[r2SCAN+U] Ba4Y2Cu5FeO14 in Cmmm: barium 5p occupation number per atom = 5.9, barium 5p band centre (filled states only, Fermi level at zero) = -10.81 eV, yttrium 4d occupation number per atom = 1.2, yttrium 4d band centre (filled states only, Fermi level at zero) = -3.21 eV, copper 3d occupation number per atom = 9.2, copper 3d band centre (filled states only, Fermi level at zero) = -3.81 eV
[r²SCAN] Ti2AuSn in P4/mmm: ħω_p = 3.14 eV, vF,rms = 4.55 ×10⁵ m/s, resistivity–mean free path product (ρλ) = 24.7 ×10⁻¹⁶ Ω m², minimum plasma energy ħω_p = 1.23 eV, maximum plasma frequency = 3.75 eV, ρλ product along the best axis = 18.0 ×10⁻¹⁶ Ω m²
[r²SCAN] LiAuCl4 in C2/c: electron DOS effective mass = 9.7 m0, effective density of states at the conduction band edge at 300 K = 7.5e+20 cm⁻³, energy separation between the two lowest conduction bands = 0.00 eV, effective mass (holes) = 7.0 m0, density of states effective mass of holes = 7.6 m0, effective valence band density of states (300 K) = 5.3e+20 cm⁻³
[r²SCAN] CaY2Zn3 in P4/mmm: EFG tensor eigenvalue Vzz for Ca = -1.36 ×10²¹ V/m², asymmetry parameter of the electric field gradient at Ca = 0.00, Ca quadrupolar coupling constant CQ (absolute value) = 1.35 MHz, highest nuclear quadrupole resonance frequency of calcium = 0.288 MHz, EFG tensor eigenvalue Vzz for Y = 1.57 ×10²¹ V/m², asymmetry parameter of the electric field gradient at Y = 0.00